{"formula": "excess Pt atom in non-crystalline InGaZnO₄", "case": "in the +3 charge state, mean over the most stable site of each cell", "xc": "DFT (r2SCAN)", "remark": "this method missed its lab check; a learned potential made the glass", "separation of the platinum atom from its closest neighbor [angstrom]": 1.98}